DFT results

DD-PBE0 on HSE06 geometries run on hexagonal lanthanum oxide, point defect V_O, charge -2, spin 1, on the O site with 4 La at a mean 2.39 Å, about C3v symmetry, nucleus: La with 6 O at 2.42 to 2.81 Å, with the most spin (remark: hardly checked against measurements for such a metal; the orbital term is left out, and may be large; the isotropic part lacks core polarization) finished: A_iso(¹³⁹La) = 209 MHz, axial component T of the ¹³⁹La A-tensor (A∥ = a_iso + 2T) = 3.86 MHz